Computed values

When Au2 Ca1 P2 Sr1 (P-3m1, trigonal) is calculated with r2SCAN, the Sr-site V_zz is -1.07 ×10²¹ V/m², the η_Q(Sr) is 0.00, the size of the Sr NMR quadrupolar coupling C_Q is 7.90 MHz, the highest Sr NQR frequency is 1.32 MHz, the Ca-site V_zz is -0.06 ×10²¹ V/m² and the η_Q(Ca) is 0.00.

When Ag2 Ca4 Rh1 (R-3m, rhombohedral) is calculated with r2SCAN, the unscreened plasma frequency is 3.26 eV, the v_F,rms is 4.89 ×10⁵ m/s, the λ × ρ_0 is 23.5 ×10⁻¹⁶ Ω m², the ħω_p,min is 3.23 eV, the largest principal plasma frequency is 3.33 eV and the resistivity scaling figure of merit ρλ for the best axis is 22.7 ×10⁻¹⁶ Ω m².

When Zr2CoRu (Fm-3m) is calculated with r2SCAN, the mean Bader charge on zirconium atoms is 1.46 e, the mean Bader charge on cobalt atoms is -0.96 e and the mean Bader charge on ruthenium atoms is -1.96 e.

When Au3 Fr1 S2 (P-3m1, trigonal) is calculated with r²SCAN+rVV10, the energy above the ground-state hull is 0.0 meV/atom, the mass density is 8.53 g/cm³ and the DFT+SOC formation energy is -0.483 eV atom⁻¹.

We ran r2SCAN on Al1 Cu3 La4 (Pmm2, orthorhombic) and found that its unscreened plasma frequency is 2.09 eV, its v_F,rms is 2.19 ×10⁵ m/s, its λ × ρ_0 is 30.0 ×10⁻¹⁶ Ω m², its ħω_p,min is 1.05 eV, its largest principal plasma frequency is 2.81 eV and its resistivity scaling figure of merit ρλ for the best axis is 18.7 ×10⁻¹⁶ Ω m².

We ran r2SCAN on Ag1 Au2 La2 (P4/mbm, tetragonal) and found that its unscreened plasma frequency is 3.90 eV, its v_F,rms is 4.29 ×10⁵ m/s, its λ × ρ_0 is 14.8 ×10⁻¹⁶ Ω m², its ħω_p,min is 3.71 eV, its largest principal plasma frequency is 3.99 eV and its resistivity scaling figure of merit ρλ for the best axis is 14.4 ×10⁻¹⁶ Ω m².

When Al1 Ga1 Pt2 Y1 (I-4m2, tetragonal) is calculated with r2SCAN (remark: metallic, and in good metals electrons carry most of the heat), the B/G ratio is 7.53, the longitudinal wave velocity is 3.93 km s⁻¹, the transverse wave speed c_T is 1.32 km s⁻¹, the average acoustic velocity is 1.50 km s⁻¹, the Debye temperature (Θ_D) is 169 K and the κ_ph,min is 0.52 W/mK.

When Hg1 In1 Pu1 Sb1 (Pmmm, orthorhombic) is calculated with r²SCAN+rVV10, the In 5s electron count per atom (filled states) is 1.3, the centroid of the occupied In 5s PDOS (E_F = 0) is -5.30 eV, the In 5p electron count per atom (filled states) is 1.9, the centroid of the occupied In 5p PDOS (E_F = 0) is -3.28 eV, the Sb 5s electron count per atom (filled states) is 1.5 and the centroid of the occupied Sb 5s PDOS (E_F = 0) is -9.40 eV.

When C5 Nb4 Ta1 (Immm, orthorhombic) is calculated with r2SCAN, the C44 is 184 GPa, the C55 is 278 GPa and the C66 is 184 GPa.

We ran r²SCAN+rVV10 on C4H12FeN10S4 (P-1, triclinic) and found that its mean Bader charge on iron atoms is 1.17 e, its mean Bader charge on carbon atoms is 0.73 e, its mean Bader charge on nitrogen atoms is -0.95 e, its mean Bader charge on hydrogen atoms is 0.45 e and its mean Bader charge on sulfur atoms is 0.01 e.

We ran r2SCAN on Ga3 In2 Ni1 Y3 (P-62m, hexagonal) and found that its free-carrier plasma energy without interband screening is 2.91 eV, its minimum unscreened plasma energy over polarizations is 2.16 eV, its lowest volume plasmon energy E_p is 13.39 eV, its solar-weighted absorptance of an optically thick sample is 44 %, its visible light transmittance of a 10 nm film is 21 % and its spectral width of the indefinite-permittivity range is 0.00 eV.

When Ir1 Mn1 Ti1 Zn1 (F-43m, cubic) is calculated with r2SCAN, the reflectance dip wavelength is 520 nm and the reflectivity at the dip wavelength is 42 %.

When Ge1 P3 Se4 Y8 (R-3m, rhombohedral) is calculated with r2SCAN, the C11 is 155 GPa, the C12 is 40.7 GPa, the C13 is 54.0 GPa, the C33 is 134 GPa, the C44 is 68.4 GPa and the C14 is -19.6 GPa.

When C12H12CdI2N6 (P-1) is calculated with r²SCAN+rVV10, the Cd 4d electron count per atom (filled states) is 10, the barycentre of the filled part of the Cd 4d band referenced to the valence band edge E_v is -7.67 eV, the C 2p electron count per atom (filled states) is 2.5, the barycentre of the filled part of the C 2p band referenced to the valence band edge E_v is -5.55 eV, the N 2p electron count per atom (filled states) is 3.3 and the barycentre of the filled part of the N 2p band referenced to the valence band edge E_v is -4.35 eV.

We ran r²SCAN+rVV10 on Br3 Ga1 Na1 (P2_1/m, monoclinic) and found that its Ga 4s electron count per atom (filled states) is 1.1, its barycentre of the filled part of the Ga 4s band referenced to the valence band edge E_v is -5.85 eV, its Ga 4p electron count per atom (filled states) is 1.7, its Br 4p electron count per atom (filled states) is 5.4 and its barycentre of the filled part of the Br 4p band referenced to the valence band edge E_v is -1.72 eV.

We ran r2SCAN on Cs2SrP2O6 (R-3m) and found that its electron effective mass m_n* (density of states) is 0.57 m_e, its CB effective density of states at 300 K is 1.1e+19 cm^-3, its splitting between the lowest and second-lowest conduction bands is 0.38 eV, its effective hole mass is 1.8 m_e, its hole DOS effective mass is 1.8 m_e and its valence-band effective DOS at 300 K is 6.2e+19 cm^-3.